DFT results

* tetragonal HfTiZr₂ in P4/mmm: DFT (PBEsol) B_0 102 GPa
* monoclinic Ge₂P₃SbZn₂ in C2: DFT (r2SCAN) (remark: without LO-TO splitting) highest Γ-point phonon frequency 371 cm-1
* Hf2CB in I41/amd: DFT (LDA) DOS within ~0.2 eV of E_F 0.315 states/eV per atom
* theta-manganese mononitride in I4/mmm, +2.4% equibiaxial strain in (001): hybrid DFT (HSE06) V/N 9.7 Å^3/atom
* tetragonal B₄InP₄Sb in I-4: LAK (remark: doubtful: it includes the strain energy of another functional's geometry) formation energy per atom -0.10 eV atom⁻¹
* monoclinic strontium aluminum tantalate (Sr₂AlTaO₆) in C2/m: OFR2 calculated band gap E_g 3.69 eV
* rhombohedral As₂LaZr in R-3m: hybrid DFT (HSE06) DOS within ~0.2 eV of E_F 0.371 states/eV per atom, average v_F 6.624 10⁵ m/s
* rhombohedral AuCu₂Ni in R3m: EAM (force field) V/N 13.3 Å^3/atom
* orthorhombic Ag₇Co in Fmmm: BEEF-vdW net magnetic moment μ 0.00 μ_B/atom
* orthorhombic RuSeTe in Pmn2₁: DFT (PBEsol) lowest optical-branch frequency at the BZ center (negative for an imaginary mode) 109.8 cm-1
* monoclinic Br₂Ge₄O₂S in C2/m: evGW0@r2SCAN calculated minimum direct band gap 1.958 eV
* hexagonal IrRbTe₂ in P6₃/mmc, using the CsIrTe₂ cell parameters: vdW-DF3-opt2 calculated band gap E_g 0.67 eV